Calculated properties

At the r²SCAN level, monoclinic La2ScAlO6 (P21/c) shows a per-atom electron population of the occupied La(5d) states of 1.1, an occupied La 5d band centre relative to the VBM of -2.30 eV, a per-atom electron population of the occupied La(4f) states of 0.2, an occupied La 4f band centre relative to the VBM of -1.41 eV, a per-atom electron population of the occupied Sc(3d) states of 1.2 and an occupied Sc 3d band centre relative to the VBM of -2.37 eV.